Computed values

hafnon (HfSiO$_{4}$), Al at the Si position, spin-polarized, total moment 2 μB at charge state +1 and 1 μB at charge state 0 by DD-r2SCAN (remark: the same atoms are lower as another defect; such values missed their lab check) -> vertical photoluminescence energy for electron capture at charge +1 6.30 eV, vertical photoionisation energy for hole release from charge state +1 2.29 eV
beta-Si$_{3}$N$_{4}$ [P6$_{3}$/m, no. 176], H interstitial complexed with an O interstitial, spin-polarized, total moment 0 μB at charge state +1 and 1 μB at charge state 0 by HSE06 (remark: one charge is never the lowest (negative U); such energies were too low in their lab check) -> vertical photoluminescence energy for electron capture at charge +1 0.54 eV, vertical photoionisation energy for hole release from charge state +1 5.22 eV
zinc-blende InP [F-43m, no. 216], Ir at the In position, spin-polarized, total moment 2 μB at charge state 0 and 3 μB at charge state -1 by HSE06 (remark: the spin is unsure; such energies were too low in their lab check) -> vertical photoluminescence energy for electron capture at charge 0 0.15 eV, E$_{abs}$ for electron photoemission to the conduction band from q = -1 (vertical) 0.49 eV, vertical photoluminescence energy for hole capture at charge -1 0.86 eV, vertical photoionisation energy for hole release from charge state 0 1.20 eV
monoclinic HfO$_{2}$ [P2$_{1}$/c, no. 14], Cr at the Hf position, spin-polarized, total moment 2 μB at charge state +2 and 1 μB at charge state +1 by HISS (remark: the same atoms are lower as another defect; such values missed their lab check) -> vertical photoluminescence energy for electron capture at charge +2 4.61 eV
cubic BAs [F-43m, no. 216], missing B atom, spin-polarized, total moment 1 μB at charge state -2 and 0 μB at charge state -3 by HSE06 (remark: such energies were too low in their lab check) -> vertical photoluminescence energy for electron capture at charge -2 0.16 eV, E$_{abs}$ for electron photoemission to the conduction band from q = -3 (vertical) 0.40 eV, vertical photoluminescence energy for hole capture at charge -3 1.42 eV, vertical photoionisation energy for hole release from charge state -2 1.67 eV
monoclinic Ga$_{2}$O$_{3}$, Tc at the Ga position, 4-fold O-coordinated Ga site, mean distance 1.84 Å, total magnetic moment 1 μB for q = +3 and 2 μB for q = +2, metastable configuration for q = +2 by DD-r2SCAN (remark: the host also self-traps holes; such values missed their lab check) -> vertical photoluminescence energy for hole capture at charge +2 0.32 eV, vertical photoionisation energy for hole release from charge state +3 2.66 eV
4H-SiC, Co at the Si position, at the h site of Si, total magnetic moment 0 μ_B for q = +1 and 1 μ_B for q = 0 by DD-r2SCAN (remark: a lower electronic state was found; such values missed their lab check) -> vertical photoluminescence energy for electron capture at charge +1 2.12 eV, E$_{abs}$ for electron photoemission to the conduction band from q = 0 (vertical) 2.99 eV, vertical photoluminescence energy for hole capture at charge 0 0.51 eV, vertical photoionisation energy for hole release from charge state +1 1.38 eV
wurtzite AlN [P6$_{3}$mc, no. 186], N-on-Al antisite, spin-polarized, total moment 0 μB at charge state 0 and 1 μB at charge state -1, not the lowest-energy structure but a metastable one at charge state 0 by r²SCAN (remark: a lower electronic state was found; such energies were too low in their lab check) -> vertical photoluminescence energy for electron capture at charge 0 2.06 eV, E$_{abs}$ for electron photoemission to the conduction band from q = -1 (vertical) 3.89 eV, vertical photoluminescence energy for hole capture at charge -1 1.02 eV, vertical photoionisation energy for hole release from charge state 0 2.85 eV
ordered Hf$_{0.5}$Zr$_{0.5}$O$_{2}$ [Pc, no. 7], Ga at the Hf position, spin-polarized, total moment 2 μB at charge state +1 and 1 μB at charge state 0, not the lowest-energy structure but a metastable one at charge state 0 by HSE06 (remark: the same atoms are lower as another defect; such energies were too low in their lab check) -> vertical photoluminescence energy for electron capture at charge +1 3.72 eV
alpha-GaN, W interstitial, spin-polarized, total moment 0 μB at charge state +4 and 1 μB at charge state +3, not the lowest-energy structure but a metastable one at charge state +4 by r²SCAN (remark: such energies were too low in their lab check) -> vertical photoluminescence energy for electron capture at charge +4 1.39 eV, vertical photoionisation energy for hole release from charge state +4 0.97 eV
diamond cubic Si, Nb interstitial, spin-polarized, total moment 3 μB at charge state +2 and 2 μB at charge state +1 by r²SCAN (remark: such energies were too low in their lab check) -> vertical photoluminescence energy for electron capture at charge +2 0.71 eV, vertical photoionisation energy for hole release from charge state +2 0.07 eV
monoclinic ZrO$_{2}$ [P2$_{1}$/c, no. 14], Rh at the Zr position, spin-polarized, total moment 3 μB at charge state +2 and 2 μB at charge state +1 by HISS (remark: the same atoms are lower as another defect; such values missed their lab check) -> vertical photoluminescence energy for electron capture at charge +2 4.08 eV
bixbyite In$_{2}$O$_{3}$ [Ia-3, no. 206], Cu at the In position, 6-fold O-coordinated In site, mean distance 2.19 Å, total magnetic moment 2 μB for q = 0 and 1 μB for q = -1, metastable configuration for q = 0 by HISS (remark: such values missed their lab check) -> vertical photoluminescence energy for electron capture at charge 0 0.99 eV, E$_{abs}$ for electron photoemission to the conduction band from q = -1 (vertical) 3.07 eV
quartz (SiO$_{2}$) [P3$_{2}$21, no. 154], As at the Si position complexed with a missing O atom, spin-polarized, total moment 1 μB at charge state +2 and 0 μB at charge state +1, not the lowest-energy structure but a metastable one at charge state +2 by r²SCAN (remark: one charge would lose its carrier to a band; such energies were too low in their lab check) -> vertical photoluminescence energy for electron capture at charge +2 5.65 eV, vertical photoionisation energy for hole release from charge state +2 0.96 eV
corundum (Al$_{2}$O$_{3}$), P at the O position, spin-polarized, total moment 1 μB at charge state 0 and 0 μB at charge state -1 by HSE06 (remark: such energies were too low in their lab check) -> vertical photoluminescence energy for electron capture at charge 0 2.54 eV, E$_{abs}$ for electron photoemission to the conduction band from q = -1 (vertical) 4.90 eV, vertical photoluminescence energy for hole capture at charge -1 3.22 eV, vertical photoionisation energy for hole release from charge state 0 5.58 eV
zinc-blende Si$_{0.5}$Ge$_{0.5}$, Co at the Si position, ordered alloy, total magnetic moment 1 μB for q = 0 and 2 μB for q = -1 by r²SCAN (remark: may be a broken-symmetry spin state; such energies were too low in their lab check) -> vertical photoluminescence energy for electron capture at charge 0 0.42 eV, E$_{abs}$ for electron photoemission to the conduction band from q = -1 (vertical) 0.51 eV, vertical photoluminescence energy for hole capture at charge -1 0.26 eV, vertical photoionisation energy for hole release from charge state 0 0.36 eV
diamond-cubic Ge [Fd-3m], Y on Ge's site, net spin 0 μB at charge +1 and 1 μB at charge 0 by HSE06 (remark: it has rearranged away from the named sites; one charge is never the lowest (negative U); such energies were too low in their lab check) -> vertical photoluminescence energy for electron capture at charge +1 0.70 eV, E$_{abs}$ for electron photoemission to the conduction band from q = 0 (vertical) 0.78 eV, vertical photoionisation energy for hole release from charge state +1 0.09 eV
A-type La$_{2}$O$_{3}$, Y at the La position, spin-polarized, total moment 0 μB at charge state 0 and 1 μB at charge state -1 by HISS (remark: the host also self-traps holes; such values missed their lab check) -> vertical photoluminescence energy for hole capture at charge -1 4.67 eV
InGaZnO$_{4}$ [P2/m, no. 10], Re at the Ga position, ordered cations, spin moment of 0 μB in the +4 charge state and 1 μB in the +3 charge state by HSE06 (remark: such energies were too low in their lab check) -> vertical photoluminescence energy for electron capture at charge +4 1.46 eV, vertical photoionisation energy for hole release from charge state +4 1.56 eV